DFT results

a dangling bond on twofold Hf-coordinated O with H added near the interface between amorphous HfO2 and a MoS2 monolayer (depth in a-HfO2 = 1.2 Å, relative to interface 1) was studied in HISS (remark: one site in one model; a lower structure may be missing; not checked against measurements), where its reaction energy for passivation exchanging atoms with gas-phase H2, Fermi level at mid-gap of monolayer MoS2, exothermic negative equals -2.38 eV.
Within DFT (r2SCAN), O-deficient site (V_O) with added H close to the a-HfO2/a-In2O3 interface (depth in a-HfO2 = 2.0 Å, relative to interface 1) (remark: one site in one model; includes a wider rearrangement of the stack; a lower structure may be missing; the passivant doesn't stay bonded at the defect; not checked against measurements) is found to have a passivation reaction energy referenced to H2 molecules, with the Fermi level at mid-gap of amorphous In2O3 (negative = exothermic) of -1.87 eV.
Within HISS, N_O with added H near the a-HfO2/a-InGaZn4O7 interface (depth in a-InGaZn4O7 = 0.5 Å, relative to interface 1) (remark: one site in one model; the defect moves or rebonds away from this site; its depth differs with its charge; the passivant doesn't stay bonded at the defect; includes a wider rearrangement of the stack; not checked against measurements) is found to have a passivation reaction energy referenced to H2 molecules, with the Fermi level at mid-gap of amorphous InGaZn4O7 (negative = exothermic) of -1.26 eV.
Within HISS, B replacing one Si atom near the interface of the Si4O5N2/Si(001) stack after H addition (at a depth of 7.7 Å in the Si from interface 1) (remark: one site in one model; not checked against measurements) is found to have a passivation energy E_pass vs. molecular H2 (E_F = E_v + E_g/2 of Si, exothermic if negative) of 0.31 eV.